First-principles data

r2SCAN run on VCoGe2 (P4/nmm) finished: density = 7.879 g/cm³, mean distance to the nearest neighbour = 2.465 Å, lattice constant a = 3.630 Å, lattice constant c = 8.161 Å, mean distance from the V site to its 12 nearest neighbours = 2.706 Å
PBEsol run on Au4CaIn2Sn (R-3m) finished: density = 11.72 g/cm³, mean distance to the nearest neighbour = 2.909 Å, lattice constant a = 4.788 Å, lattice constant c = 25.19 Å, mean distance from the Au site to its first shell of neighbours = 3.120 Å
r2SCAN run on Sc6Se4Te (C2/m) finished: density = 4.882 g/cm³, mean distance to the nearest neighbour = 2.712 Å, lattice constant a = 6.546 Å, lattice constant b = 11.95 Å, lattice constant c = 6.569 Å, β of the conventional cell = 109.2 °
r2SCAN run on Al5LaMn2 (I4/mmm) finished: density = 4.418 g/cm³, mean distance to the nearest neighbour = 2.717 Å, lattice constant a = 4.240 Å, lattice constant c = 16.04 Å, mean distance from the La site to its 12 nearest neighbours = 3.113 Å
HSE06+D3 run on C8H18N2Te4 (C2/m) finished: density = 2.428 g/cm³, mean distance to the nearest neighbour = 1.227 Å, lattice constant a = 15.46 Å, lattice constant b = 7.742 Å, lattice constant c = 7.462 Å, β of the conventional cell = 92.40 °
r2SCAN+D3(BJ) run on S (P41212), under an applied pressure of 4 GPa finished: density = 2.715 g/cm³, mean distance to the nearest neighbour = 1.911 Å, shortest distance from S to another atom = 1.911 Å; vs lab value: S (S8 molecular solid, Fddd) at ambient pressure: density = 2.07 g/cm³ (298 K)
PBEsol run on F3Lu (Pm-3m) finished: density = 4.960 g/cm³, mean distance to the nearest neighbour = 2.133 Å, lattice constant a = 4.266 Å, mean distance from the Lu site to its 6 nearest neighbours = 2.133 Å; vs lab value: F3Lu (orthorhombic, Pnma): density = 8.29 g/cm³
PBEsol run on FePt2 (I41/amd) (remark: not the ground state) finished: density = 17.60 g/cm³, mean distance to the nearest neighbour = 2.680 Å, lattice constant a = 3.816 Å, lattice constant c = 23.11 Å, mean distance from the Fe site to its 12 nearest neighbours = 2.703 Å